Simulation summary

formula  method  dopant-induced volume change [Å^3]  residual energy after dopant removal [eV]  absolute value of the volume change that persists after the dopant is removed [Å^3]
boron dopant replacing silicon at film site 2, next to 3 Ti and 2 Si atoms, in sample 3 of an amorphous Ti<sub>0.33</sub>Si<sub>0.67</sub> contact to silicon  r2SCAN  0.237  0.0036  0.40